Simulation summary

Se<sub>As</sub> (next to 4 In) in orthorhombic As<sub>4</sub>GaIn<sub>7</sub>P<sub>4</sub> [Pmm2, No. 25] (substituted fraction x = 1/8) was studied in DFT-r2SCAN (remark: doubtful), where its energy of substitution equals -0.05 eV.

Within DFT-HSE06, Ag substituting for Ti in TiS2 [I41/amd] (1 in 8) (remark: doubtful: it includes the strain energy of another functional's geometry) is found to have an energy of substitution of 6.48 eV.